Computed values

ZrO2 [P21/c], Zn migration by the interstitial mechanism, monoclinic, charge +2 / r²SCAN / migration energy barrier Em parallel to the (1 0 0) plane 2.11 eV / upper-bound estimate of the three-dimensional migration energy barrier 2.24 eV
Ba1 Rh2 Si9 [C2/c, #15], B substitutional on Si (B_{Si}), Wyckoff position 4e (0, 0.75, 0.25), at the chemical potential limit most favorable to the defect / r2SCAN with HSE06 band edges / defect formation energy of the 0 charge state for EF at the valence band edge 1.03 eV / defect formation energy of the -1 charge state for EF at the valence band edge 1.03 eV